Task: estimate the LC-ωPBE-D3(BJ)/SMD//B3LYP-D4 with no outer waters result for the aqueous conversion of [Zr(HPO4)(OH)3(H2O)2]⁻ (distorted octahedral, singlet, ligand bound by 1 phosphoryl O, protonated at phosphoryl O) to [Zr(HPO4)(OH)3(H2O)]⁻ (octahedral, singlet, ligand bound by 2 phosphoryl O, protonated at phosphoryl O) (balanced by liquid water; ligand, in any protonation state: phosphate) (remark: not checked against measurements).
Answer: standard Gibbs energy change at 25 °C -0.9 kJ/mol

Q: What does ωB97M-V//ωB97X-D3(BJ) give for cleavage of free SnBr4⁺ into SnBr3 and Br with the charge retained on the Br fragment (remark: not checked against measurements)?
A: The dissociation energy at 0 K is 4.32 eV.

Q: What does r2SCAN give for an aluminum vacancy (VAl) in HfAl [#63] (remark: not checked against measurements)?
A: The migration volume (along c) is 1.5 Å³, the Vineyard attempt frequency (along c) is 9.8 THz and the magnitude of the saddle's imaginary frequency (along c) is 4.9 THz.

Task: estimate the PBE0-D3(BJ)//ωB97X-D3(BJ) result for the gas-phase dissociative ionization e⁻ + Rh(MeCp)(C4H6) → Rh(C4H6) + MeCp⁺ + 2 e⁻ (ligand: butadiene) (remark: not checked against measurements; a ground state's spin is unsure).
Answer: thermochemical threshold energy at 0 K 12.19 eV

Q: What does r2SCAN+rVV10 give for the polar Pca2₁ phase of Hf0.5Zr0.5O2 with 6.25 cat.% Ge (coherent with the (111) plane of the polar phase at 0% biaxial strain, in its own most stable orientation, one SQS supercell (Hf15Zr15Ge2O64))?
A: The volume per cation site is 33.39 Å³ and the mean in-plane stress (positive if tensile) is -0.5 GPa.

Q: What does PBEsol give for polar orthorhombic (Pca21) HfO2 with Mn on 6.25% of the cation sites and compensating vacancies on 3.12% of the O sites (stress-free, one quasi-random Hf30Mn2O62 cell, uniform polarization reversal through the tetragonal structure) (remark: the same calculation in r2SCAN+rVV10 missed its lab check; real films switch at far lower fields)?
A: The intrinsic coercive field from the path's steepest slope (forward) is 13.6 MV/cm and the intrinsic coercive field from the path's steepest slope (backward) is 9.9 MV/cm.

Task: estimate the B2GP-PLYP-D3(BJ)//ωB97X-D3(BJ) result for the removal of one chlorine atom from an isolated SiFCl2 molecule to leave SiFCl (remark: not checked against measurements).
Answer: bond dissociation energy at 0 K 2.75 eV

Task: estimate the HSE06 result for monoclinic (P21/c) Hf0.25Zr0.75O2 with Ca on 3.12% of the cation sites and compensating vacancies on 1.56% of the O sites (stress-free, one quasi-random Zr24Hf7CaO63 cell).
Answer: mean static permittivity (at fixed strain) 18.6, lowest principal static permittivity (at fixed strain) 15.8, middle principal static permittivity (at fixed strain) 19.4 and highest principal static permittivity (at fixed strain) 20.7